Calculated properties

- bare a-Al2O3 slab, reaction Al* + 3 H(Me2amd)(g) → Al vacancy holding 3 H + Al(Me2amd)3(g) (Me2amd = N,N'-dimethylacetamidinate) at a top Al atom (originally bonded to 3 O), in-plane supercell area: 1.11 nm2: ωB97M-V//r²SCAN+rVV10 (remark: r2SCAN+rVV10 missed its lab check on which materials etch; one patch of a glass that a learned potential made) energy of the overall reaction per atom removed -1.64 eV
- bulk crystalline AlF3 (R-3c), etch reaction AlF3(s) + NH3(g) → AlF3(NH3)(g): HSE06-D3(BJ)//r²SCAN+rVV10 (remark: only r2SCAN+rVV10 has a lab check's verdict) energy of the overall reaction per atom removed 1.32 eV